At the GGA-PBEsol level, Ni substituting for Cu at the (211) twin boundary in θ-CuAl2 (1.36 solute atoms per nm²) (remark: not checked against measurements; may include another fault beside the boundary) shows a segregation energy from the same sort of site in bulk CuAl2 (negative if bound) (most stable site) of -0.17 eV.